At the PBEsol on rescaled r2SCAN geometries level, a free-standing 0.6 nm diameter [111] nanowire of Mo3Al in Pm-3n (16 atoms per repeat, as Al4Mo12) (remark: this method missed its lab check on elements' work functions) shows a work function of 3.89 eV.
At the PBE0-D3(BJ)/SMD//B3LYP-D4 with no outer waters level, the aqueous conversion of [Fe(C6H5O7)(OH)(H2O)2]⁻ (octahedral, sextet, ligand bound by 1 alcohol O and 2 carboxyl O, protonated at carboxyl O) to [Fe(C6H5O7)(OH)(H2O)]⁻ (trigonal bipyramidal, sextet, ligand bound by 1 alcohol O and 2 carboxyl O, protonated at carboxyl O) (balanced by liquid water; ligand, in any protonation state: citrate) (remark: not checked against measurements) shows a standard Gibbs energy change at 25 °C of 2.1 kJ/mol.
At the r2SCAN ΔSCF on r2SCAN+rVV10 geometries level, an O atom (bonded to C and Si; accepting an H bond from O) of intact adsorbed (3-aminopropyl)triethoxysilane on hydroxylated m-HfO2(-111) slab with 2.3 singly coordinated and 2.3 bridge-bonded OH groups per nm² of surface (θ = 0.76 nm⁻²) (remark: not checked against measurements; partly dissociated, with a bond stretched by over 18%; a bond of the surface opens) shows a core-level O 1s binding-energy shift (relative to O bonded to C and Si in gaseous APTES) of -0.36 eV, an initial-state part of the O 1s shift (relative to O bonded to C and Si in gaseous APTES) of 0.79 eV and a final-state (screening) part of the O 1s shift (relative to O bonded to C and Si in gaseous APTES) of -1.15 eV.
At the ωB97M-V//r2SCAN+rVV10 level, NH3 adsorbed on germanium (100)-(2×1) terminated with one H per dimer atom (molecular adsorbate, areal density 0.78 nm⁻²) (remark: not checked against measurements) shows an adsorption energy (negative if bound) of -0.32 eV.
According to GGA-PBEsol, adsorbed In cluster of size n = 6 on Si(111) whose top Si atoms each carry one H (lowest-energy structure found, unreacted with the surface) (remark: the same calculation in r2SCAN+rVV10 missed its lab check; a larger cell may hold a lower, longer shape; a cluster reacted with the surface in this method; the flat form may be barely stable, or a saddle) has a binding energy per atom against isolated adatoms (positive if bound) of 0.76 eV and a binding energy per atom against free atoms (positive if bound) of 1.85 eV.
According to scalar-relativistic r2SCAN, the Mg + As system (two neutral atoms in free space) (lowest electronic state located, positive if the negative end points away from As) has a dipole moment (1.8 Å apart) of -4.10 D, a dipole moment (2 Å apart) of -4.65 D, a dipole moment (2.2 Å apart) of -4.94 D and a dipole moment (2.4 Å apart) of -1.30 D.
According to B2GP-PLYP-D3(BJ)//ωB97X-D3(BJ), the gas-phase reaction e + SnF2Br → SnFBr + F⁺ + 2e (remark: not checked against measurements) has a thermochemical threshold energy at 0 K of 20.10 eV.
According to ωB97M-V//ωB97X-D3(BJ), the gas-phase dissociation 1,4-C6H4(NH2)2⁺ → C6H7N2⁺ (SMILES [NH]c1ccc(N)cc1) + H (parent molecule: 1,4-diaminobenzene) (remark: not checked against measurements) has a dissociation energy at 0 K of 3.69 eV.
According to HISS, interstitial hydrogen in amorphous indium zinc oxide (In:Zn = 1:1) (model 1 (162 atoms/cell), Fermi level at E_C, reservoir ½H2) (remark: a learned potential made the glass; not checked against measurements; includes a lasting rearrangement of the glass) has a formation energy at the most stable site (charge -1, as a hydroxyl beside two trapped electrons) of -0.82 eV.
According to ωB97M(2)//PBE0-D3(BJ), the gas-phase reaction O3 → O2 + O (remark: not checked against measurements) has a reaction enthalpy at 298 K of 73.6 kJ/mol.
At the r2SCAN-D4//ωB97X-D3(BJ) level, the gas-phase dissociative electron attachment e⁻ + RuO2I2 → RuO2I⁻ + I (remark: not checked against measurements) shows a thermochemical threshold energy at 0 K of -1.37 eV.
At the r²SCAN level, N on the O site of an amorphous HfO2 film stacked between Ru(0001) electrodes (in a-HfO2, 9.3 Å from the outermost atomic plane of the electrode at interface 1, coordinated by 3 Hf, 10.5×10¹³ cm⁻²) (remark: one site in one model; includes a wider rearrangement of the stack; not checked against measurements) shows a formation energy at the electrode's Fermi level (against N2 molecules and O2 molecules) of 4.18 eV.
According to r2SCAN+rVV10, the reaction Hf(OtBu)4 → Hf(OtBu)3* + OtBu* (Hf(OtBu)4 = tetrakis(tert-butoxo)hafnium) at a full inhibitor layer of pyridine (bound by pyridine → pyridine*; 2.5 per nm²) on clean ruthenium (0001) surface (A = 1.57 nm² per cell) (remark: the inhibitors move aside, over an unknown barrier) has a Bader charge of the reacting Ru atom at the transition state of 0.19 e, a Bader charge of the reacting Hf atom at the transition state of 2.60 e and a Bader charge of the reacting O atom at the transition state of -1.13 e.
At the ωB97X-D3(BJ) level, gaseous MgCp⁺ (singlet, cation of: (cyclopentadienyl)magnesium) shows a Hirshfeld charge on the Mg atom of 1.00 e and a Hirshfeld charge on the cyclopentadienyl ligand of 0.01 e.
At the r²SCAN level, wurtzite ZnO with Mg on 16.7% of the cation sites ((0001) film at +2% biaxial strain, one quasi-random Zn40Mg8O48 cell) (remark: the same calculation in r2SCAN+rVV10 missed its lab check) shows an optical permittivity perpendicular to c of 3.97 and an optical permittivity along c of 3.99.
At the scalar-relativistic Hartree-Fock level, the Ni + Os system (two neutral atoms in free space) (different orbitals for different spins, lowest state found) (remark: unlike r2SCAN's) shows a net number of unpaired spins (0.35 Å apart) of 2, a net number of unpaired spins (0.5 Å apart) of 0.00, a net number of unpaired spins (0.6 Å apart) of 4, a net number of unpaired spins (1.4 Å apart) of 4, a net number of unpaired spins (1.6 Å apart) of 6 and a net number of unpaired spins (1.8 Å apart) of 6.
According to GGA-PBEsol, a vacant Rh site on the Al/Rh-terminated (110) facet of RhAl (structure type CsCl) (ideal, unreconstructed surface) (remark: the same calculation in r2SCAN missed its lab check on pure metals' adatoms) has a migration barrier (along [001]) of 2.17 eV, an activation energy of diffusion, formation plus migration (along [001], stoichiometric crystal at 300 °C) of 3.16 eV, a migration barrier (across [001]) of 2.83 eV and an activation energy of diffusion, formation plus migration (across [001], stoichiometric crystal at 300 °C) of 3.83 eV.
According to r2SCAN+rVV10, ZrCp(NMe2)3 adsorbed on bare α-Al2O3(0001) (molecular adsorbate, areal density 0.73 nm⁻²) (remark: partly dissociated, with a bond stretched by over 18%; at best metastable, as a reacted form is lower in r2SCAN+rVV10) has a net Bader charge on the adsorbate of -0.17 e and a vacuum level shift on adsorption of -0.55 eV.
At the r2SCAN+rVV10 level, the reaction Si-O + HF → Si-F + H-O of one molecule with one Si-O bond in hydrogen-free silicon oxycarbide glass with 9 atomic percent carbon (simulated as Si42C10O64) (cleavage of one 1.68 Å bond chosen for a low-lying product, between an attacked Si bonded to 3 O and 1 C and a leaving O bridging 2 Si at an angle of 125°) (remark: the glass is a bond-switching model) shows a zero-point correction to the energy of the molecule beside the bond before it reacts (relative to the free gas and the empty glass) of 0.06 eV, a zero-point correction to the transition-state energy (relative to the free gas and the empty glass) of 0.01 eV and a zero-point correction to the reaction energy (from the free gas and the empty glass) of 0.12 eV.
According to HSE06-D3(BJ)//r2SCAN+rVV10, the reaction Mo(CO)6 → MoC6O6* (in which the surface's Si-O bond parts) on dried amorphous SiO2, with strained, exposed Si and 1.4 free OH per nm² (1.45 nm² cell) (remark: r2SCAN+rVV10 missed its lab check on barriers; one patch of a glass that a learned potential made; the slab has a lower form) has an activation barrier (from the adsorbed state) of 1.54 eV and a transition-state energy (relative to the separated reactants) of 0.77 eV.
At the RPBE level, a regular In-O bond near the interface of amorphous Al2O3 on amorphous InGaZnO4 (3.3 Å into the amorphous InGaZnO4 from interface 2, total charge 0, reaction: In-O + HF → In-F + H-O) (remark: one path at one site in one model; more than one step, with one saddle converged; not checked against measurements) shows a reverse barrier of 0.81 eV.
At the ωB97M-V//ωB97X-D3(BJ) level, the gas-phase dissociation n-C3F7OCH3⁻ (in loosely held pieces) → n-C3F7 + OCH3⁻ (parent molecule: heptafluoropropyl methyl ether) (remark: not checked against measurements) shows a dissociation energy at 0 K of 3.52 eV.
At the r2SCAN+rVV10 level, the reaction O(surface) + F2(g) → 2 F(surface) + 1/2 O2(g) on fluorinated wurtzite ZnO(0001), with 5.6 bridging F per nm², after replacing 2.8 O per nm² by 2 F each (1.08 nm² cell) (remark: not checked against measurements; a rebuilt layer, which a real surface needn't reach; the polar slab has an unscreened field) shows a mean reaction energy (from zero up to this coverage) of -4.97 eV.
According to B3LYP-D4/C-PCM, Sn-N cleavage by F⁻(aq) in Sn(OH)3-NHSn(OH)3 (oxidized Sn nitride surface, cluster model) (3 additional explicit waters, etchant concentration 1 mol/L, via initial coordination of the entering group to the metal) (remark: this method missed its lab check; the metal has fewer neighbors than in many solids, so may react far more easily than its film; the metal may hold too few waters; ωB97M-V's barriers on metals are below measured ones; forms with a further bridge, which can be much lower, were left out) has a Gibbs energy rise at 25 °C (between the two points that set ωB97M-V's barrier) of 69.6 kJ/mol.